First-principles data

Q: What does GGA-PBEsol give for BaLa5Te8 (I-4)?
A: The V/N is 32 Å^3/atom.